Simulation summary

HfPd2 (space group Immm) (on the lattice of TaPd2) was studied in DFT (PBEsol), where its lowest zone-centre optic mode frequency (negative when imaginary) equals 122.7 cm-1, its electron-phonon coupling parameter equals 0.324 and its electronic MFP λe (T = 300 K) equals 10.10 nm.
Within r2SCAN meta-GGA, MgGa2Ge2 (space group I4/mmm) is found to have a volume per atom of 20.3 A^3/atom.
In3NPSb (space group P3m1) was studied in DFT (PBEsol), where its lowest zone-centre optic mode frequency (negative when imaginary) equals 29.88 cm-1, its ab-plane electron-phonon resistivity at room temperature equals 76.97 μΩ-cm and its electronic MFP λe (T = 300 K) equals 6.523 nm.
Within MACE-MPA-0 (machine-learned potential), BaRh2GeAs (space group I4mm, no. 107) (remark: without LO-TO splitting) is found to have a top zone-centre optical mode of 235 cm-1.
Within DFT (PBEsol), Ga3Al2N4P (space group R3m, no. 160) (+1% biaxial strain in the (10-10) plane) is found to have a lowest zone-centre optic mode frequency (negative when imaginary) of 64.74 cm-1.
Gd2Si2O7 (space group C2/m) (+1.5% biaxial strain in the (100) plane) was studied in r2SCAN meta-GGA, where its maximum atom-resolved spin moment equals 6.924 Bohr magnetons, its energy relative to the unstrained structure equals 3.426 meV/atom and its average in-plane stress (tensile positive) equals 2.722 GPa.
SnSi3Ge4 (space group P3m1, no. 156) was studied in PET-OMat-S (machine-learned potential), where its enthalpy of formation equals 0.08 eV atom⁻¹.
Within PET-OMAD-S (machine-learned potential), Cu2InGaSe4 (space group I-4, no. 82) is found to have a volume per atom of 22.8 A^3/atom.
Heusler ZrPd2Al (space group Fm-3m) (+2% biaxial strain in the (001) plane) was studied in SCAN, where its density of electronic states g(E) within roughly 0.2 eV on either side of the Fermi level equals 0.621 states/eV per atom, its ⟨vF⟩ equals 4.367 10⁵ m/s, its energy relative to the unstrained structure equals 4.861 meV/atom and its average in-plane stress (tensile positive) equals 2.705 GPa.
Within DFT (PBEsol), lithium gallium ditelluride (space group P-4m2, no. 115) is found to have an enthalpy of formation of -0.55 eV atom⁻¹.
Within PBEsol0, Pb3SnO6 (space group R-3, no. 148) (at 3 GPa) is found to have a volume per atom of 13.6 A^3/atom.
Within HISS, Ni3Zn3Al (space group R-3m) (remark: doubtful) is found to have a density of electronic states g(E) within roughly 0.2 eV on either side of the Fermi level of 0.241 states/eV per atom.
Within HSE06 hybrid DFT, Mn2Co3Tl (space group Cmmm, no. 65) (remark: doubtful: it relaxed to a cell whose proportions differ from the given one's by over 8%; without LO-TO splitting) is found to have a top zone-centre optical mode of 233 cm-1.
TaVGa (space group Imma) was studied in HSE12s (remark: without LO-TO splitting), where its top zone-centre optical mode equals 410 cm-1.
EuAgSn3 (space group I4mm, no. 107) was studied in HSE06 hybrid DFT, where its calculated energy gap equals 0.00 eV.
Pd2AuZn3 (space group P4/mmm, no. 123) (at 10 GPa) was studied in HISS, where its volume per atom equals 13.8 A^3/atom.
Within Stillinger-Weber (force field), Hg2ZnSSe2 (space group P3m1) (remark: without LO-TO splitting) is found to have a top zone-centre optical mode of 412 cm-1.
Within r2SCAN meta-GGA, Cs6OS2 (space group P-3m1) is found to have an enthalpy of formation of -1.17 eV atom⁻¹.
Fr2CdTe2 (space group Ibam) (on the lattice of Fr2ZnTe2) was studied in r2SCAN meta-GGA, where its lowest zone-centre optic mode frequency (negative when imaginary) equals 32.66 cm-1, its mean electronic dielectric constant ε∞ equals 4.644 and its directionally averaged long-wavelength refractive index equals 2.155.
Within DFT-LDA, GeSi6C (space group R3m, no. 160) (at 15 GPa) is found to have a density of electronic states g(E) within roughly 0.2 eV on either side of the Fermi level of 0.098 states/eV per atom.
Ti3CN2 (space group Cm, no. 8) was studied in r2SCAN meta-GGA (remark: doubtful), where its ρ(300 K) equals 169.4 μΩ-cm.
Ta2Cu (space group Fmmm, no. 69) was studied in DFT-LDA, where its density of electronic states g(E) within roughly 0.2 eV on either side of the Fermi level equals 0.680 states/eV per atom and its ⟨vF⟩ equals 4.902 10⁵ m/s.
Y2Ga (space group I4/mmm, no. 139) was studied in MACE-MPA-0 (machine-learned potential), where its bulk elastic modulus equals 54 GPa.
Mg2SeS (space group Pmc21, no. 26) was studied in r2SCAN meta-GGA, where its density equals 2.726 g cm⁻³, its average distance from each atom to its closest neighbor equals 2.479 Å, its avg. distance from Se to its 4 NNs equals 2.562 Å and its avg. distance from S to its 4 NNs equals 2.458 Å.